[HSE06 on r2SCAN geometries] low-density a-InGaZnO4 (ρ = 4.75 g/cm³), In atom (bonded to 4 O; 3.88 Å from the defect) at interstitial H (charge -1; as a hydroxyl; nearest metals Zn at 2.6 Å, In at 2.8 Å, In at 2.8 Å, Zn at 2.9 Å and Zn at 3.1 Å) (remark: such values missed their lab check, which had only other elements; a learned potential made the glass; it may ionize in a larger cell; metals trap two of the electrons, and in HSE06 such forms are almost never as stable as charge +1): QCC C_Q for In-115 = -292 MHz
[HSE06 on r2SCAN geometries] In-Ga-Zn oxide (amorphous, 2:1:2 metal atomic ratio), In atom (bonded to 5 O; 3.48 Å from the defect) at an O vacancy holding two H (charge 0; as two H on metals; the missing O was bonded to 1 In, 1 Ga and 2 Zn; nearest metals Zn at 2.0 Å, Zn at 2.0 Å, Ga at 2.5 Å, In at 2.8 Å and Zn at 3.1 Å) (remark: such values missed their lab check, which had only other elements; a learned potential made the glass; includes a lasting rearrangement of the glass): QCC C_Q for In-115 = 193 MHz
[HSE06 on r2SCAN geometries] non-crystalline In-Ga oxide of metal composition In:Ga = 1:1, In atom (neighbours O at 2.06, 2.07, 2.10, 2.10 and 2.42 Å; nearest metal Ga at 3.02 Å; 3.28 Å from the defect) at interstitial H (charge +1; as a hydroxyl; nearest metals In at 2.7 Å, In at 2.7 Å, In at 2.7 Å, Ga at 3.0 Å and In at 3.3 Å) (remark: such values missed their lab check, which had only other elements; a learned potential made the glass): QCC C_Q for In-115 = -210 MHz, asymmetry parameter η of the electric field gradient tensor = 0.49
[r2SCAN] In-Ga-Zn oxide (amorphous, 2:1:1 metal atomic ratio), In atom (bonded to 5 O; 3.75 Å from the defect) at interstitial H (charge -1; as H on metal; nearest metals Zn at 1.6 Å, Ga at 1.8 Å, In at 3.0 Å, In at 3.2 Å and Zn at 3.3 Å) (remark: such values missed their lab check, which had only other elements; a learned potential made the glass; usually not the lowest form at this charge): QCC C_Q for In-115 = -215 MHz, asymmetry parameter η of the electric field gradient tensor = 0.75
[HSE06 on r2SCAN geometries] In2O3 in the amorphous state, In atom (bonded to 5 O at 2.08 to 2.31 Å), quenched structure 3, no defects (remark: such values missed their lab check, which had only other elements; a learned potential made the glass): QCC C_Q for In-115 = -239 MHz
[LAK on r2SCAN geometries] In-Ga-Zn oxide (amorphous, 3:1:1 metal atomic ratio), In atom (bonded to 5 O; 3.18 Å from the defect) at an O vacancy holding one H (charge +1; as H on metal; the missing O was bonded to 1 In and 3 Zn; nearest metals Zn at 2.0 Å, Zn at 2.1 Å, Zn at 2.4 Å, In at 2.5 Å and In at 3.0 Å) (remark: such values missed their lab check, which had only other elements; a learned potential made the glass): QCC C_Q for In-115 = 254 MHz
[LAK on r2SCAN geometries] non-crystalline In-Ga oxide of metal composition In:Ga = 2:1, In atom (bonded to 5 O; 3.54 Å from the defect) at an O vacancy (charge +2; the missing O was bonded to 1 In and 2 Ga; nearest metals Ga at 2.1 Å, In at 2.4 Å, Ga at 2.6 Å, In at 3.3 Å and In at 3.3 Å) (remark: such values missed their lab check, which had only other elements; a learned potential made the glass): QCC C_Q for In-115 = 210 MHz
[HSE06 on r2SCAN geometries] amorphous In-Zn oxide (In:Zn = 2:1), In atom (bonded to 4 O at 2.01 to 2.09 Å), defect-free, quenched sample 2 (remark: such values missed their lab check, which had only other elements; a learned potential made the glass): QCC C_Q for In-115 = -216 MHz